Calculated properties

Task: estimate the GGA-PBEsol result for orthorhombic Ti6O(010) surface (Cmmm) (4.1 Å thick film).
Answer: workfunction 3.66 eV

Q: What does vdW-DF-cx give for rutile CrO2(100) surface (P42/mnm) (11.0 Å thick film)?
A: The workfunction is 6.01 eV.

Q: What does HSEsol give for the (001) surface of MnNi2 (I41/amd) (5.4 Å film) (remark: doubtful)?
A: The workfunction is 4.45 eV.

Task: estimate the HSE06 result for cubic Ca2Rh6B(111) surface (Fm-3m) (18.7 Å thick film).
Answer: workfunction 3.86 eV

Q: What does GGA-PBEsol give for a neutral F vacancy in a sheet of Ti2CF2 (45-atom cell) (remark: doubtful)?
A: The workfunction is 4.48 eV.

Q: What does LDA give for CoSb2-type IrN2(010) surface (9.8 Å thick film)?
A: The workfunction is 5.30 eV.

Q: What does HSE06 give for orthorhombic NbWB(100) surface (Cmcm) (9.7 Å thick film)?
A: The workfunction is 4.15 eV.

Task: estimate the GGA-PBEsol result for trigonal PdAuSnSb(11-20) surface (P3m1) (4.2 Å thick film).
Answer: workfunction 4.16 eV

Task: estimate the GGA-PBEsol result for monoclinic CoCu3(010) surface (C2/m) (6.1 Å thick film).
Answer: workfunction 4.61 eV

Q: What does SG4 give for tetragonal Zr2Si(100) surface (I4/mmm) (5.8 Å thick film)?
A: The workfunction is 3.44 eV.

Q: What does r²SCAN give for tetragonal Ta5Mo3(110) surface (P4/mmm) (6.8 Å thick film)?
A: The workfunction is 4.73 eV.

Task: estimate the r2SCAN+SOC result for tetragonal Y2PdGa(110) surface (P4/mmm) (9.9 Å thick film).
Answer: workfunction 3.45 eV

Q: What does r²SCAN give for the (10-10) surface of Ti3TaNb2Ru6 (P-3m1) (11.4 Å film)?
A: The workfunction is 3.84 eV.

Task: estimate the r2SCAN+rVV10 result for an isolated sheet of trigonal SiTe (P-3m1) (number of layers: 1).
Answer: workfunction 3.84 eV

Task: estimate the HSE06 result for tetragonal PtPd4Ni4(100) surface (I4/mmm) (8.0 Å thick film).
Answer: workfunction 4.26 eV

Q: What does LDA give for the (100) surface of AuAl (Pnma) (12.4 Å film)?
A: The workfunction is 4.54 eV.

Q: What does LDA give for orthorhombic Hf2TiNi2(001) surface (Immm) (12.6 Å thick film)?
A: The workfunction is 3.46 eV.

Task: estimate the GGA-PBEsol result for hexagonal Hf2CSi(11-20) surface (P63/mmc) (8.1 Å thick film).
Answer: workfunction 3.47 eV

Task: estimate the HSE06 result for hexagonal Hf4InC2Sb(11-20) surface (P-6m2) (8.3 Å thick film).
Answer: workfunction 3.68 eV

Q: What does rev-vdW-DF2 give for an isolated sheet of monoclinic Hf3TaS2Se6 (P2/m) (number of layers: 2)?
A: The workfunction is 5.10 eV.

Q: What does GGA-PBEsol give for tetragonal Pd5Cu4(110) surface (I4/mmm) (11.4 Å thick film)?
A: The workfunction is 5.10 eV.

Task: estimate the LDA result for tetragonal BaAl2Ge2(100) surface (I4/mmm) (4.3 Å thick film).
Answer: workfunction 4.12 eV

Task: estimate the HSE06 result for a neutral Ta vacancy (VTa) in a sheet of TaPdNiTe3 (cell size N_atoms = 36).
Answer: workfunction 4.82 eV

Q: What does MS-PBEl give for tetragonal Hf2WSi2(100) surface (P4/mbm) (6.6 Å thick film)?
A: The workfunction is 3.98 eV.

Task: estimate the r2SCAN+SOC result for orthorhombic NbAu2(001) surface (Cmcm) (4.8 Å thick film).
Answer: workfunction 4.72 eV

Q: What does HSE12s give for orthorhombic SrAgAl2Si(010) surface (Imm2) (6.6 Å thick film) (remark: doubtful)?
A: The workfunction is 3.68 eV.

Q: What does r2SCAN+SOC give for orthorhombic Sc5Si2Te2(110) surface (Cmce) (12.9 Å thick film)?
A: The workfunction is 3.84 eV.

Task: estimate the GGA-PBEsol result for rhombohedral Fe2Ni5(11-20) surface (R-3m) (4.9 Å thick film).
Answer: workfunction 4.47 eV

Task: estimate the HSE12s result for orthorhombic Mg2LaY2(001) surface (Cmcm) (8.2 Å thick film).
Answer: workfunction 3.36 eV

Q: What does HISS give for tetragonal Zr2ZnAl(100) surface (I4/mmm) (10.7 Å thick film)?
A: The workfunction is 3.96 eV.

Q: What does r²SCAN give for monoclinic InSn3Bi(010) surface (P21/m) (6.0 Å thick film)?
A: The workfunction is 3.96 eV.

Task: estimate the LDA result for tetragonal Ta3TiC4(100) surface (I4/mmm) (11.0 Å thick film).
Answer: workfunction 4.00 eV